DFT results

Within r2SCAN+rVV10, AgAl6Cu2Ni(11-20) (space group P3m1, #156) (thickness t = 8.3 Å) is found to have a density of states within about 0.2 eV of the Fermi level of 0.233 states/eV per atom.
Within mBEEF, the (010) surface of PtSeTe (space group C2/m) (9.9 Å film) is found to have a density of states within about 0.2 eV of the Fermi level of 0.449 states/eV per atom.
CrO4W(010) (space group Cmmm, #65) (thickness t = 10.0 Å) was studied in DFT (PBEsol) (remark: not the ground state), where its density of states within about 0.2 eV of the Fermi level equals 0.372 states/eV per atom, its spin polarisation near the Fermi level equals 8.24 % and its largest spin moment on one atom equals 2.459 μB.
Within DFT (r2SCAN), the (11-20) surface of BaCu2In (space group R-3m) (6.7 Å film) is found to have a density of states within about 0.2 eV of the Fermi level of 0.781 states/eV per atom.
Within PBEsol+SOC, a sheet of OsO2Cl2 (space group I4/mmm) (1 layer) (remark: doubtful) is found to have a density of states within about 0.2 eV of the Fermi level of 0.916 states/eV per atom and a largest spin moment on one atom of 0.037 μB.
FeGaIr(10-10) (space group P-62m, #189) (thickness t = 16.4 Å) was studied in DFT (PBEsol), where its density of states within about 0.2 eV of the Fermi level equals 0.760 states/eV per atom, its spin polarisation near the Fermi level equals -24.58 % and its largest spin moment on one atom equals 2.816 μB.
Within optB88-vdW, the (11-20) surface of delta-Pd2Al3 (space group P-3m1) (8.4 Å film) (remark: doubtful: the k-mesh, or the interpolation on it, may be too coarse) is found to have a density of states within about 0.2 eV of the Fermi level of 0.389 states/eV per atom.
AgAlAuY (space group F-43m, #216) was studied in TASK, where its density of states within about 0.2 eV of the Fermi level equals 0.337 states/eV per atom and its mean Fermi velocity equals 7.806 10⁵ m/s.
The (10-10) surface of Os2B3 (space group P63/mmc) (7.6 Å film) was studied in DFT (PBEsol), where its density of states within about 0.2 eV of the Fermi level equals 0.320 states/eV per atom.
Au2Sn(101) (space group I4/mmm, #139) (thickness t = 13.6 Å) was studied in HSE12s, where its density of states within about 0.2 eV of the Fermi level equals 0.300 states/eV per atom.
Within DFT (PBEsol), PdRh5(110) (space group P4/mmm, #123) (thickness t = 7.6 Å) is found to have a density of states within about 0.2 eV of the Fermi level of 1.817 states/eV per atom.
Within HSE12, Ni3Sc2Si(10-10) (space group P63/mmc, #194) (thickness t = 8.6 Å) is found to have a density of states within about 0.2 eV of the Fermi level of 0.436 states/eV per atom.
Ga2NiRh3(11-20) (space group P-3m1, #164) (thickness t = 6.3 Å) was studied in DFT (r2SCAN) (remark: doubtful), where its density of states within about 0.2 eV of the Fermi level equals 0.444 states/eV per atom.
MoRuAl4 (space group Cmmm) was studied in vdW-DF-C09, where its density of states within about 0.2 eV of the Fermi level equals 0.906 states/eV per atom.
Within DFT (PBEsol), GaHfV (space group P4/nmm, #129) is found to have a density of states within about 0.2 eV of the Fermi level of 0.857 states/eV per atom.
Within hybrid DFT (HSE06), a (110) film of PdAuIn2 (about 12 Å thick, with Ag for the outermost In) is found to have a density of states within about 0.2 eV of the Fermi level of 0.244 states/eV per atom.